Simulation summary

HSE06 with r2SCAN's spin-orbit shift run on BN/ZrS₃ bilayer finished: calculated lower sheet's gap = 2.01 eV, calculated upper sheet's gap = 5.65 eV
HSE06 with r2SCAN's spin-orbit shift run on MoₓW₁₋ₓSe₂ (x = 0.25)/WSSe bilayer finished: calculated lower sheet's gap = 1.90 eV, calculated upper sheet's gap = 1.74 eV
HSE06 with r2SCAN's spin-orbit shift run on HfSSe/WSe₂ bilayer finished: calculated lower sheet's gap = 1.72 eV, calculated upper sheet's gap = 1.41 eV
HSE06 with r2SCAN's spin-orbit shift run on PtSeS/MoTe₂ bilayer finished: calculated lower sheet's gap = 1.37 eV, calculated upper sheet's gap = 2.11 eV
HSE06 with r2SCAN's spin-orbit shift run on WS₂/WSi₂N₄ bilayer finished: calculated lower sheet's gap = 2.73 eV, calculated upper sheet's gap = 2.04 eV
HSE06 with r2SCAN's spin-orbit shift run on MgBr₂/BiClTe bilayer finished: calculated lower sheet's gap = 1.54 eV, calculated upper sheet's gap = 5.90 eV
HSE06 with r2SCAN's spin-orbit shift run on SnSb2Te4 on phosphorene finished: calculated lower sheet's gap = 1.55 eV, calculated upper sheet's gap = 0.585 eV
HSE06 with r2SCAN's spin-orbit shift run on MgI₂/MoSeS bilayer finished: calculated lower sheet's gap = 1.94 eV, calculated upper sheet's gap = 4.25 eV
HSE06 with r2SCAN's spin-orbit shift run on MoₓW₁₋ₓS₂ (x = 0.25)/PtS₂ bilayer finished: calculated lower sheet's gap = 2.62 eV, calculated upper sheet's gap = 2.05 eV
HSE06 with r2SCAN's spin-orbit shift run on LaOBr/WSeTe bilayer finished: calculated lower sheet's gap = 1.49 eV, calculated upper sheet's gap = 5.54 eV
HSE06 with r2SCAN's spin-orbit shift run on HfS₂/ZrNI bilayer finished: calculated lower sheet's gap = 1.17 eV, calculated upper sheet's gap = 2.01 eV
HSE06 with r2SCAN's spin-orbit shift run on MoTeS/MoₓW₁₋ₓS₂ (x = 0.5) bilayer finished: calculated lower sheet's gap = 2.05 eV, calculated upper sheet's gap = 1.49 eV